First-principles data

formula & space group & system & theory & result \\
\hline
TiGa$_{2}$Li$_{2}$GeO$_{8}$ & R3 & - & HSE06 hybrid DFT & calculated bandgap energy 5.61 eV \\
LiLaAg15Ga8Al7Se32 & P1 & - & HSEsol & atomic volume 24.2 A^3/atom \\
(110) zinc-blende boron monophosphide surface & F$\bar{4}$3m & slab: large & the study of adsorption in HSE06 (starting from r²SCAN's structures) & hydrogen adsorption energy calculated with the HSE06 hybrid functional -0.27 eV \\
Li$_{2}$SiN$_{2}$ & I$\bar{4}$2d & - & HSE06 hybrid DFT & calculated bandgap energy 5.06 eV \\
BiCs$_{3}$O & P3$_{1}$ & - & r²SCAN+rVV10 & heat of formation -1.00 eV/atom \\
Zn$_{13}$La$_{2}$K$_{2}$ & R$\bar{3}$m & - & r²SCAN+rVV10 & density 5.77 g/cm³; atomisation energy per atom 2.06 eV/atom; DOS at the Fermi level 0.411 per eV per atom \\
(100) Bi$_{15}$AgO$_{8}$F$_{32}$ surface & P1 & - & r²SCAN+rVV10 & surface energy γ 0.47 J/m2 \\
KNa2BiO4 & P2/c & (10-1) surface, against: water & r²SCAN+rVV10 & semilocal ionisation potential IP = E$_{vac}$ − E$_{V}$ 5.13 eV; electron affinity (semilocal DFT) 3.32 eV \\